Compound	Space group	Functional	Remark	Formation enthalpy [eV atom⁻¹]
NbMoGe₄	C2/m	GAM	-	-0.43
In₃Ga₃As₄Sb₂	P3m1	HSE06	doubtful: it includes the strain energy of another functional's geometry	-0.30
TaVGe	P4/nmm	BEEF-vdW	-	-0.34
Mg3BN3	P4/mmm	r2SCAN+SOC	-	-0.99